First-principles data

[HSE06] CaAuIn2 [Cmcm]: density of states within about 0.4 eV of the Fermi level = 0.245 states/eV per atom, highest zone-centre vibration of the computed cell = 178.3 cm⁻¹
[HSE06] tetragonal Nb3Sc2Zn [#123], on the lattice of Zr3Sc2Zn: calculated band gap = 0.00 eV